Computed values

When a (111) slab of Fe3Ni (thickness ≈ 8 Å, Mo substituted for the outermost Fe) is calculated with PBE, the work function is 5.18 eV.
When the (1 0 0) facet of tetragonal TiNbO4 (I-4m2, tetragonal) (3.9-Å-thick slab) is calculated with LDA, the density of states within about 0.2 eV of the Fermi level is 0.391 states/eV per atom.